Simulation summary

Within r2SCAN, Sr2BiCu3O6 (P4/mmm, #123) is found to have a calculated logarithmic volume derivative of the minimum direct bandgap of -5.53 eV, a volume dependence of the magnetic moment, ∂ln m/∂ln V of 0.21 and a bulk modulus (K) of 115 GPa.

Li(N2H4)(BH4) (Cc, #9) was studied in r2SCAN+rVV10, where its calculated logarithmic volume derivative of the minimum direct bandgap equals -0.58 eV and its bulk modulus (K) equals 16.8 GPa.

Within r2SCAN, Ba2InGaO5 (Cmc21) is found to have a calculated logarithmic volume derivative of the minimum direct bandgap of -1.64 eV and a bulk modulus (K) of 80.1 GPa.

La5MgRe3O16 (P-1, #2) was studied in r2SCAN, where its calculated logarithmic volume derivative of the minimum direct bandgap equals 1.04 eV, its volume dependence of the magnetic moment, ∂ln m/∂ln V equals 0.27 and its bulk modulus (K) equals 147 GPa.

C30H24N4 (P-1, #2) was studied in r2SCAN+rVV10, where its calculated logarithmic volume derivative of the minimum direct bandgap equals 1.14 eV and its bulk modulus (K) equals 10.5 GPa.

Within r2SCAN, La8Cu7O19 (C2/c, #15) is found to have a calculated logarithmic volume derivative of the minimum direct bandgap of 2.08 eV, a volume dependence of the magnetic moment, ∂ln m/∂ln V of 0.40 and a bulk modulus (K) of 146 GPa.

BaCu4TiO(PO4)4 (P4212, #90) was studied in r2SCAN, where its calculated logarithmic volume derivative of the minimum direct bandgap equals -1.27 eV, its volume dependence of the magnetic moment, ∂ln m/∂ln V equals -0.02 and its bulk modulus (K) equals 79.0 GPa.

Ni2PdF8 (C2/m, #12) was studied in r2SCAN+U, where its calculated logarithmic volume derivative of the minimum direct bandgap equals -0.38 eV, its volume dependence of the magnetic moment, ∂ln m/∂ln V equals 0.04 and its bulk modulus (K) equals 85.3 GPa.